CrAgOF₅ in Cm, monoclinic / DFT (r2SCAN) / volume per atom: 12.7 A^3/atom